Calculated properties

I-42d CdSnP2(110) on F-43m ZnSe(110); r2SCAN+rVV10 (remark: not checked against measurements); valence band step from ZnSe to CdSnP2: 0.48 eV; conduction band step from ZnSe to CdSnP2: -0.46 eV
cubic CdS(110) deposited on CdSnP2(110); r2SCAN+rVV10 (remark: not checked against measurements); valence band step from CdSnP2 to CdS: -0.84 eV; conduction band step from CdSnP2 to CdS: -0.16 eV
P4/mmm K2PtCl4(111) on I-42d MgSiAs2(110); r2SCAN+rVV10 with HSE06 band edges; valence band step from MgSiAs2 to K2PtCl4: -1.80 eV; conduction band step from MgSiAs2 to K2PtCl4: -0.48 eV
Ag4SiO4(110) deposited on InGaZnO4(11-20); r2SCAN+rVV10 with HSE06 band edges; valence band step from InGaZnO4 to Ag4SiO4: 0.90 eV; conduction band step from InGaZnO4 to Ag4SiO4: -0.29 eV